Calculated properties

Compound; Space group; Case; Method; Remark; Result
β-Si3N4; -; N_{i}, total spin moment of 1 μB in the -2 charge state and 0 μB in the -3 charge state, with a metastable structure in the -3 charge state; HSE06 hybrid DFT; "one charge is never the lowest (negative U); such values missed their lab check"; "relaxation energy in charge state -2, from the equilibrium geometry of charge state -3 1.27 eV; Huang–Rhys factor S for relaxation in charge state -2 from the geometry of charge state -3 19; effective harmonic phonon energy of the q = -2 potential energy curve in the -2/-3 configuration coordinate diagram 61 meV; relaxation energy in charge state -3, from the equilibrium geometry of charge state -2 1.40 eV; Huang–Rhys factor S for relaxation in charge state -3 from the geometry of charge state -2 20; effective harmonic phonon energy of the q = -3 potential energy curve in the -2/-3 configuration coordinate diagram 63 meV"
monoclinic HfO2; -; Mo_{i}, total spin moment of 1 μB in the +3 charge state and 2 μB in the +2 charge state, with a metastable structure in the +3 charge state; DD-r2SCAN; such values missed their lab check; "relaxation energy in charge state +3, from the equilibrium geometry of charge state +2 0.98 eV; Huang–Rhys factor S for relaxation in charge state +3 from the geometry of charge state +2 21; effective harmonic phonon energy of the q = +3 potential energy curve in the +3/+2 configuration coordinate diagram 40 meV; relaxation energy in charge state +2, from the equilibrium geometry of charge state +3 0.99 eV; Huang–Rhys factor S for relaxation in charge state +2 from the geometry of charge state +3 22; effective harmonic phonon energy of the q = +2 potential energy curve in the +3/+2 configuration coordinate diagram 38 meV"
c-Si; -; Sb_{Si}–N_{i} complex, total magnetic moment 1 μB for q = +1 and 0 μB for q = 0; HSE06 hybrid DFT; such values missed their lab check; "relaxation energy in charge state +1, from the equilibrium geometry of charge state 0 0.40 eV; Huang–Rhys factor S for relaxation in charge state +1 from the geometry of charge state 0 32; effective harmonic phonon energy of the q = +1 potential energy curve in the +1/0 configuration coordinate diagram 12 meV; relaxation energy in charge state 0, from the equilibrium geometry of charge state +1 0.48 eV; Huang–Rhys factor S for relaxation in charge state 0 from the geometry of charge state +1 21; effective harmonic phonon energy of the q = 0 potential energy curve in the +1/0 configuration coordinate diagram 23 meV"
α-quartz SiO2; P3221; Y on Si's site, net spin 2 μB at charge +1 and 1 μB at charge 0; r2SCAN meta-GGA; "it has rearranged away from the named sites; the same atoms are lower as another defect; from an extrapolated curve; such values missed their lab check"; "relaxation energy in charge state +1, from the equilibrium geometry of charge state 0 0.80 eV; Huang–Rhys factor S for relaxation in charge state +1 from the geometry of charge state 0 37"
4H-SiC; -; V_{C}, at a cubic (k) C lattice site, total spin moment 1 μB in the -1 charge state and 0 μB in the -2 charge state; DD-r2SCAN; "one charge is never the lowest (negative U); this level is far from its measurements; such values missed their lab check"; "relaxation energy in charge state -1, from the equilibrium geometry of charge state -2 0.62 eV; Huang–Rhys factor S for relaxation in charge state -1 from the geometry of charge state -2 21; effective harmonic phonon energy of the q = -1 potential energy curve in the -1/-2 configuration coordinate diagram 27 meV; relaxation energy in charge state -2, from the equilibrium geometry of charge state -1 0.76 eV; Huang–Rhys factor S for relaxation in charge state -2 from the geometry of charge state -1 18; effective harmonic phonon energy of the q = -2 potential energy curve in the -1/-2 configuration coordinate diagram 38 meV"
InGaZnO4; P2/m, No. 10; V_{O}–H_{i} complex, ordered cation arrangement, at the O site with 1 Ga and 3 In nearest neighbours, mean distance 2.15 Å, net magnetization 0 μB in charge state +3 and 1 μB in charge state +2, metastable structure in charge state +2; HSE06 hybrid DFT; "one charge is never the lowest (negative U); the pair isn't bound at some charges; an unsure charge correction; such values missed their lab check"; "relaxation energy in charge state +3, from the equilibrium geometry of charge state +2 0.91 eV; Huang–Rhys factor S for relaxation in charge state +3 from the geometry of charge state +2 35; effective harmonic phonon energy of the q = +3 potential energy curve in the +3/+2 configuration coordinate diagram 21 meV; effective harmonic phonon energy of the q = +2 potential energy curve in the +3/+2 configuration coordinate diagram 18 meV; emission FWHM at 0 K for hole capture in charge state +2 0.43 eV"
alpha-GaN; -; Ca_{Ga}–V_{N} complex, total magnetic moment 0 μB for q = +2 and 1 μB for q = +1; HSE06 hybrid DFT; such values missed their lab check; "relaxation energy in charge state +2, from the equilibrium geometry of charge state +1 0.82 eV; Huang–Rhys factor S for relaxation in charge state +2 from the geometry of charge state +1 37; effective harmonic phonon energy of the q = +2 potential energy curve in the +2/+1 configuration coordinate diagram 19 meV; relaxation energy in charge state +1, from the equilibrium geometry of charge state +2 0.91 eV; Huang–Rhys factor S for relaxation in charge state +1 from the geometry of charge state +2 38; effective harmonic phonon energy of the q = +1 potential energy curve in the +2/+1 configuration coordinate diagram 21 meV"
Si2N2O; Cmc21, No. 36; V_{Si}, total spin moment of 1 μB in the -1 charge state and 0 μB in the -2 charge state, with a metastable structure in the -2 charge state; HISS; "one charge is never the lowest (negative U); such values missed their lab check"; "relaxation energy in charge state -1, from the equilibrium geometry of charge state -2 1.19 eV; Huang–Rhys factor S for relaxation in charge state -1 from the geometry of charge state -2 16; effective harmonic phonon energy of the q = -1 potential energy curve in the -1/-2 configuration coordinate diagram 68 meV; relaxation energy in charge state -2, from the equilibrium geometry of charge state -1 1.24 eV; Huang–Rhys factor S for relaxation in charge state -2 from the geometry of charge state -1 15; effective harmonic phonon energy of the q = -2 potential energy curve in the -1/-2 configuration coordinate diagram 74 meV"